Simulation summary

* ordered Hf0.75Zr0.25Se2 (space group P-42m, #111): GGA-PBE volume 24.0 Å^3/atom